Simulation summary

ZrRh2Si2 (I4/mmm), (1 0 4)-oriented surface | r²SCAN | surface energy γ 1.96 J m⁻²
B2 ruthenium aluminide (Pm-3m), (3 1 0)-oriented surface | r²SCAN | surface energy γ 2.71 J m⁻²
cesium silver antimony chloride double perovskite, (2 2 1)-oriented surface | r2SCAN+rVV10 | surface energy γ 0.32 J m⁻²
WMo8 (I4/mmm), (321) surface | r²SCAN | surface energy γ 3.31 J m⁻²
LiBa4CaSi8B4O28 (Cm), (10-1) surface | r²SCAN | surface energy γ 0.92 J m⁻²
Ba2CrO4 (P21/c), (0 0 1)-oriented surface | r²SCAN | surface energy γ 0.62 J m⁻²
copper chromite (I41/amd), (2 1 1)-oriented surface | r2SCAN+U (remark: may be polar) | surface energy γ 1.62 J m⁻²
GdFeNi4 (P-6m2), (11-20)-oriented surface | r²SCAN | surface energy γ 2.00 J m⁻²
MnFe3Co4 (Im-3m), (3 1 0)-oriented surface | r²SCAN | surface energy γ 2.91 J m⁻²
Zr6ZnGa (P4/mmm), (100) surface | r²SCAN | surface energy γ 1.70 J m⁻²
Cd2Ge2As3P (C2), (1 0 0)-oriented surface | r2SCAN+rVV10 | surface energy γ 0.82 J m⁻²
Co3Al3Si (R-3m), (10-11)-oriented surface | r²SCAN | surface energy γ 1.78 J m⁻²
Ta2CoSi2 (C2/m), (2 0 -1)-oriented surface | r²SCAN | surface energy γ 2.28 J m⁻²
PtAsP (P213), (1 1 0)-oriented surface | r²SCAN | surface energy γ 1.67 J m⁻²
KAlSb4 (Pnma), (102) surface | r2SCAN+rVV10 (remark: perhaps lowered by a distortion) | surface energy γ 0.58 J m⁻²
CuSnAsTe (R3m), (01-12)-oriented surface | RPBE | surface energy γ 0.28 J m⁻²
Mg4CdTe5 (I-4), (3 1 2)-oriented surface | r2SCAN+rVV10 | surface energy γ 0.45 J m⁻²
Sr3WO6 (P21/c), (010) surface | r²SCAN (remark: perhaps lowered by a distortion) | surface energy γ 0.98 J m⁻²
Rb8Na15AgSb8Se32 (I-4), (0 0 1)-oriented surface | r²SCAN | surface energy γ 0.30 J m⁻²
Sr16ScRh7Ta8O48 (I4/m), (101) surface | r²SCAN (remark: may be polar) | surface energy γ 1.75 J m⁻²
Sr8Pd23MoO32 (I-4m2), (1 1 0)-oriented surface | r²SCAN | surface energy γ 1.47 J m⁻²
spinel Y2MgSe4, (3 1 0)-oriented surface | r²SCAN | surface energy γ 0.65 J m⁻²
KGe3AsP2 (Pmc21), (0 1 1)-oriented surface | r2SCAN+rVV10 (remark: perhaps lowered by a distortion) | surface energy γ 0.58 J m⁻²
Ta2NiP (P21/m), (0 1 2)-oriented surface, treated as non-magnetic | r²SCAN | surface energy γ 2.28 J m⁻²